Simulation summary

[GAM] Zr2TiCo3Cu6 [Fmmm], -0.8% biaxial strain in the (001) plane: density of states within about 0.4 eV of the Fermi level = 0.389 states/eV per atom
[r²SCAN+D3(BJ)] Mo3VS2Se6 [Pm, no. 6]: density of states within about 0.4 eV of the Fermi level = 0.285 states/eV per atom
[DFT-LDA] CdSiAs2 [Cm]: density of states within about 0.4 eV of the Fermi level = 0.285 states/eV per atom
[r2SCAN meta-GGA] Ti8Al4CN3 [P-3m1, no. 164], -1% uniaxial strain along [1-100]: density of states within about 0.4 eV of the Fermi level = 0.416 states/eV per atom, energy relative to the unstrained cell = 1.320 meV/atom, uniaxial stress, positive in tension = -3.078 GPa
[DFT (PBEsol)] LiFe2B2 [I4/mmm], on the lattice of MgFe2B2: density of states within about 0.4 eV of the Fermi level = 0.502 states/eV per atom, largest spin moment on one atom = 1.620 μB, magnetocrystalline anisotropy (positive for an easy axis) = 0.092 meV/atom, magnetocrystalline anisotropy per volume (positive for an easy axis) = 1.511 MJ/m³, orbital moment of the most magnetic element = 0.049 μB
[DFT (PBEsol)] InGa6As5Bi2 [Imm2, no. 44]: density of states within about 0.4 eV of the Fermi level = 0.104 states/eV per atom
[TM] niobium telluride NbTe3 [P2_1/m, no. 11]: density of states within about 0.4 eV of the Fermi level = 0.521 states/eV per atom
[r2SCAN meta-GGA] intermetallic Ta3Nb2Fe [Cmmm, no. 65], spins ferromagnetic: density of states within about 0.4 eV of the Fermi level = 1.036 states/eV per atom, spin polarisation near the Fermi level = 7.59 %, largest spin moment on one atom = 1.862 μB
[DFT (PBEsol)] cubic Fe3O4, -1% uniaxial strain along [110]: density of states within about 0.4 eV of the Fermi level = 0.506 states/eV per atom, spin polarisation near the Fermi level = -66.48 %, largest spin moment on one atom = 3.487 μB, energy relative to the unstrained cell = 0.525 meV/atom, uniaxial stress, positive in tension = -1.605 GPa [measured: unstrained Fe3O4 (Fd-3m): ordered moment = 3.6 μB (single crystal, for Fe, 298 K, B (octahedral) site, possibly 1.2% Ti, room temperature uncertain)]
[r2SCAN meta-GGA] intermetallic FeSnPb [Ima2, no. 46], spins alternating (110) planes: density of states within about 0.4 eV of the Fermi level = 0.670 states/eV per atom, largest spin moment on one atom = 2.851 μB, energy relative to the ferromagnetic start = 167.0 meV per Fe atom
[rSCAN] calcium platinum rhodium silicide Ca2PtRhSi2 [P2_1/m, no. 11], +1.5% biaxial strain in the (001) plane, other dimensions held: density of states within about 0.4 eV of the Fermi level = 0.556 states/eV per atom
[mTASK] ScTi5N6 [C2/m], at 4 GPa: density of states within about 0.4 eV of the Fermi level = 0.334 states/eV per atom
[r²SCAN+D3(BJ)] C4H9Sb7 [P2_1/m, no. 11] (remark: doubtful: the cells may differ in a second way, such as a distortion that only some of them made, so their differences needn't come from the stated change): density of states within about 0.4 eV of the Fermi level = 0.136 states/eV per atom
[r²SCAN+SOC] intermetallic Ba6Zn2GaIn3 [Immm, no. 71]: density of states within about 0.4 eV of the Fermi level = 0.723 states/eV per atom
[DFT (PBEsol)] intermetallic UGa [Cmmm, no. 65], started as Cmmm (remark: doubtful): density of states within about 0.4 eV of the Fermi level = 1.951 states/eV per atom, spin polarisation near the Fermi level = 2.45 %, largest spin moment on one atom = 1.227 μB
[DFT (PBEsol)] cobalt nickel zirconium silicide CoNiZrSi2 [F222, no. 22], on the lattice of CoPdZrSi2: density of states within about 0.4 eV of the Fermi level = 0.714 states/eV per atom, spin polarisation near the Fermi level = 0.09 %, largest spin moment on one atom = 0.245 μB